Calculated properties

the reaction Al(CH3)2* + RhCl(CO)2* → Al(CH3)2Cl* + Rh(CO)2* on Rh(111) was studied in harmonic transition-state theory on optB88-vdW//rev-vdW-DF2 (remark: the same calculation in rev-vdW-DF2 missed its lab check on barriers; a ligand is bound by another atom than usual), where its log10 of the reverse rate constant in s⁻¹ at 300 °C, per site at unit coverages equals 12.0.
Within HISS, H_i in 3C-silicon carbide (total magnetic moment 1 μB for q = 0 and 0 μB for q = -1, metastable configuration at q = 0) (remark: one charge is never the lowest (negative U); this method missed its lab check) is found to have an E(0/-1) - E_VBM of 1.30 eV and an E_CBM - E(0/-1) of 1.45 eV.
A nearest-neighbor Si_Ge–V_O pair in rutile germanium dioxide (charge +1, spin 1/2, about C2v symmetry, nucleus: Si with 5 O at 1.67 to 1.76 Å, part of the defect, 3.76 Å from the atom with the most spin) was studied in r²SCAN on HSE06 geometries (remark: this charge is never the stable one), where its N↑ − N↓ in the atom's Voronoi cell equals 0.026 electrons.
The reaction F* + BF2* → BF3 (ligand's removal by a reducing agent's fragment; following BF3 → BF2* + F*; the grafted B is bonded to two Co of the surface) on Co(0001) clean surface (cell cross-section 0.84 nm² parallel to the surface) was studied in r²SCAN+rVV10 (remark: not checked against measurements), where its energy of reaction to the separated products equals -0.03 eV, its energy of reaction to the adsorbed products (desorption not included) equals -0.26 eV and its ΔE_des of the gaseous product equals 0.22 eV.
(Na, In)-codoped w-ZnO with Na on 25% and In on 25% of cation sites (zero pressure, one Zn24Na12In12O48 SQS) was studied in hybrid DFT (HSE06) (remark: not checked against measurements), where its static relative permittivity εr normal to c at constant strain equals 9.43 and its κ33 (static, fixed strain) equals 11.11.
Within r²SCAN+rVV10, the band of the O-H stretch of weakly hydrogen-bonded OH bonded to two Al (one mode per cell) at the reacting site after the step O-MoCl4* + H2O → O-MoCl3(OH)* + HCl (earlier: MoCl5 binds at O-H and loses Cl as HCl) on OH-terminated α-Al2O3(0001) with 15.3 bridging OH nm⁻² (cell covering 1.4 square nanometres) (remark: not checked against measurements; the product may have lower forms) is found to have an infrared band strength per cell for out-of-plane polarisation of 64 km/mol.
Within PBEsol on rescaled r²SCAN geometries, a freestanding 1.04 nm thick membrane with (111) surface orientation, made of purple plague (AuAl2) in No. 225 (9-atomic-layer slab, Al-terminated on both sides, unrelaxed spacing of 0.87 Å to the subsurface Au layer) is found to have a density of states at the Fermi level of 0.525 states/(eV atom).
the W atom at the coherent Rh/Ru interface with Rh(111) ∥ Ru(0001) (A = 0.75 nm² per solute, coincidence lattice of 1:1 surface meshes, azimuthal rotation 0°, Ru strained by -0.6% and -0.6%) was studied in DFT (r2SCAN) (remark: this method missed its lab check; an idealized interface, with no sites tried inside the Ru; the host has moments that may be an artifact; the conductor would break within itself first), where its Rice-Wang embrittlement energy per solute atom, signed negative for embrittlers and positive for cohesion enhancers, solute ending up on the Ru fracture surface equals 2.59 eV and its solute-induced change in work of separation, with the solute on the Ru side after fracture equals 0.55 J/m².
A Zn atom (bonded to 4 O; 3.85 Å from the defect) at an O vacancy (charge 0; the missing O was bonded to 3 Ga; nearest metals Ga at 1.4 Å, Ga at 1.5 Å, Ga at 2.8 Å, Ga at 3.4 Å and Ga at 3.6 Å) in Ga-Zn-O in the amorphous phase (Ga:Zn at. ratio 2:1) was studied in DFT (r2SCAN) (remark: not checked against measurements; a learned potential made the glass; includes a lasting rearrangement of the glass; with the core hole its sign may differ), where its initial-state Zn 1s core-level binding energy shift relative to the Zn average in the defect-free film equals 0.37 eV and its change in the atom's initial-state Zn 1s binding energy on introducing the defect equals 0.10 eV.
Within hybrid DFT (HSE06), a nearest-neighbor B_In–H_i pair in zinc-blende indium phosphide in No. 216 (q = 0, S = 1/2, approximately C_3v symmetry) (remark: this charge is never the stable one) is found to have a spin population summed over all B atoms of 0.13 electrons, a spin population summed over all H atoms of 0.12 electrons, a spin population summed over all In atoms of 0.07 electrons and a spin population summed over all P atoms of 0.67 electrons.
Within B3LYP-D4/C-PCM, Si–O bond cleavage in SiF3-OAl(OH)2(H2O) (aluminum silicate cluster model) by HF with H3O⁺ in aqueous solution (with 3 extra water molecules treated explicitly, 1 mol L⁻¹ preassembled etchant, via an associative pathway) (remark: this method missed its lab check; the metal has fewer neighbors than in many solids, so may react far more easily than its film; the metal may hold too few waters; forms with a further bridge, which can be much lower, were left out) is found to have a free-energy increase ΔG at 25 °C between the two states identified by ωB97M-V as setting the barrier of 47.7 kJ/mol.
the association complex formed by MoCl5 and In(CH3)3 in the gas phase before they exchange ligands to yield Mo(CH3)Cl4 and In(CH3)2Cl (doublet spin state) was studied in PBE0-D3(BJ)//ωB97X-D3(BJ) (remark: not checked against measurements), where its relative enthalpy at 298 K (vs. separated reactants) equals -28.3 kJ/mol.
Within r²SCAN ΔSCF on r²SCAN+rVV10 geometries, a C atom (in C3H7AlO; bonded to H, O and 2 C) of the adsorbed product of the step O-H* + O-AlMe(OiPr)* → (O)2Al(OiPr)* + CH4 (earlier: AlMe2(OiPr) monomer binds at O-H and loses Me as CH4) on hydroxylated hexagonal La2O3(0001) surface at a coverage of 10.0 OH nm⁻² (adsorbed at an areal density of 0.83/nm²) (remark: not checked against measurements; one of several forms of this termination; the surface is metastable, as it has a lower form; the product may have lower forms) is found to have an initial-state part of the C 1s shift (relative to C bonded to H, O and 2 C in gaseous AlMe2(OiPr)) of -0.45 eV.
HCN adsorbed on Al-terminated NiAl(100) was studied in optB88-vdW//rev-vdW-DF2 (remark: the same calculation in rev-vdW-DF2 missed its lab check on binding energies), where its Gibbs free energy change on adsorption (harmonic) at 200 °C and 10 Pa equals -1.26 eV, its Gibbs free energy change on adsorption (harmonic) at 300 °C and 10 Pa equals -1.00 eV and its Gibbs free energy change on adsorption (harmonic) at 400 °C and 10 Pa equals -0.74 eV.
Within harmonic transition-state theory on optB88-vdW//rev-vdW-DF2, the reaction SiH2Cl2* → SiH2Cl* + Cl* on Si-terminated tetragonal WSi2(112) precovered with 18.5 W per nm² (1.24 nm² cell) (remark: the same calculation in rev-vdW-DF2 missed its lab check on clean surfaces' barriers; the surface itself rearranges; an adsorbed state may be short-lived; it may split as it lands; the layer is metastable; only an estimate, as no saddle converged; further bonds break past the saddle) is found to have a base-10 logarithm of the forward reaction rate constant in s⁻¹ at 200 °C of 12.1, a base-10 logarithm of the forward reaction rate constant in s⁻¹ at 300 °C of 12.2 and a base-10 logarithm of the forward reaction rate constant in s⁻¹ at 400 °C of 12.3.
A nearest-neighbor Si_Hf–V_O pair in monoclinic hafnium oxide (3-fold Hf-coordinated O site, mean distance 2.08 Å, total magnetic moment 0 μB for q = 0 and 1 μB for q = -1) was studied in hybrid DFT (HSE06) (remark: such energies were too low in their lab check), where its vertical optical ionization energy, electron to the conduction band, initial charge state -1 equals 2.35 eV.
An ordered monolayer of the amine C8H19N (R-NH2 → RNH2*, R = octyl) on bare GaN(10-10) surface (packing density 4.06 molecules/nm², 2 per supercell) was studied in optB88-vdW on rev-vdW-DF2 geometries (remark: not checked against measurements; protons moved, so the layer isn't quite the equation's product), where its grafting energy per molecule from the vapour onto the ungrafted surface (favourable when negative) equals -2.82 eV.
The recoil ejection of SiCl2 from the surface of rearranged form of amorphous SiO2 with OH, then modified (added HCl: 4.1 per nm²) (kick along the outward normal to the group SiCl2 as a whole, which has 2 Si-O bonds to the surface and whose Si lies 2.29 Å below the highest atom, 1.45 nm² cell at 0 K, one trajectory after a recoil of 24.4 eV, the departing fragment being the kicked atoms with any ligands that hung on them, less any that have broken away) was studied in r²SCAN molecular dynamics (remark: a learned potential made the glass), where its rise of the departing fragment at 7.84 fs equals 0.53 angstrom, its rise of the departing fragment at 15.82 fs equals 1.03 angstrom, its rise of the departing fragment at 25.54 fs equals 1.56 angstrom, its rise of the departing fragment at 35.95 fs equals 2.04 angstrom, its rise of the departing fragment at 47.95 fs equals 2.55 angstrom and its rise of the departing fragment at 61.45 fs equals 3.05 angstrom.
Within ωB97M-V//r²SCAN+rVV10, the ligand transfer F* + Al(C2H5)3 → C2H5* + AlF(C2H5)2, which hands C2H5 to a top Ga atom (originally bonded to 5 F) on GaF3(01-12) at its fivefold site (simulation cell with a 2.01 nm² cross-section parallel to the surface) (remark: not checked against measurements) is found to have an adsorption energy before reaction (negative if bound) of -2.77 eV, an energy change of reaction, separated reactants to products after desorption of -0.66 eV, a ΔE_rxn (separated reactants → adsorbed products, before desorption) of -2.81 eV, an energy change on desorption of the gaseous product of 2.14 eV and a reaction energy ΔE = E(separated products) − E(separated reactants), lowest-energy surface structure found of -0.83 eV.
interstitial La in amorphous SrTiO3 (net charge +3, mean of the cells) was studied in DFT (r2SCAN) (remark: a learned potential made the glass), where its q_Bader(La) at the migration saddle equals 2.08 e, its total magnetisation at the diffusion saddle point equals 0.0 Bohr magnetons, its nearest-neighbour distance of La at the migration saddle point equals 2.18 angstrom and its deformation energy of the glass at the diffusion transition state equals 7.46 eV.
Within BEEF-vdW on rev-vdW-DF2 geometries, an ordered monolayer of the carboxylic acid C9H18O2 (R-COOH → RCOO* + H*, R = octyl, H* on a surface anion) on bare RuO2(110) (2.55 molecules per nm², 1 per cell) (remark: this kind of calculation missed its lab check; r2SCAN+rVV10's magnetism here may be an artefact; such changes were mostly too negative; without spin, though the layer may be magnetic) is found to have a change in work function after coating (Δφ) of -0.97 eV.
Within r²SCAN+rVV10, a bilayer of ZrSSe (Se-Zr-S from the bottom) on SnS2 in AbC CbA stacking (sites lettered from the bottom, anions in capitals, strained to a common lattice) (remark: not checked against measurements) is found to have a relative stacking energy (AbC AcB set to zero) of 66.55 meV per unit cell, a distance from the top atomic plane of the lower layer to the bottom atomic plane of the upper layer of 3.729 angstrom and an electrostatic potential of the top vacuum region relative to the bottom one of -37.0 mV.
An O atom (bonded to 4 Zn; 3.80 Å from the defect) at interstitial H (charge +1; as a hydroxyl; nearest metals Zn at 2.4 Å, Zn at 2.4 Å, Zn at 2.5 Å, Zn at 2.6 Å and Zn at 2.8 Å) in Ga-Zn-O in the amorphous phase (Ga:Zn at. ratio 1:5) was studied in DFT (r2SCAN) (remark: such values missed their lab check; a learned potential made the glass; includes a lasting rearrangement of the glass), where its ¹⁷O QCC (C_Q) equals 2.04 MHz and its η (EFG) equals 0.42.
Within PBE0-D3(BJ)//ωB97X-D3(BJ), the gas-phase ion-pair formation e⁻ + LaCl2(OtBu) → LaCl(OtBu)⁺ + Cl⁻ + e⁻ (remark: not checked against measurements) is found to have a thermochemical threshold Eth(0 K) of 6.90 eV.